First-principles data

We ran transition-state theory on optB88-vdW//r2SCAN+rVV10 (no better than guessing on published processes) on the initial uptake of bis(ethylcyclopentadienyl)ruthenium after the inhibitor (dimethylamino)trimethylsilane (100 Pa; a full layer wherever it stays) on bare Ru(0001) versus 4H-SiC(0001), with one OH on each top Si atom (precursor pressure of 10 Pa) (remark: r2SCAN+rVV10 missed its lab check on sticking probabilities; first steps on ideal surfaces, not a film's selectivity; this approach missed its lab check on selectivity; uptake on Ru(0001) is rough; uptake on hydroxylated SiC may be too high) and found that its log10 of the uptake rate on Ru(0001) over that on hydroxylated SiC (150 °C) is 23.5, its log10 of the uptake rate on Ru(0001) over that on hydroxylated SiC (250 °C) is 19.1 and its log10 of the uptake rate on Ru(0001) over that on hydroxylated SiC (350 °C) is 16.2.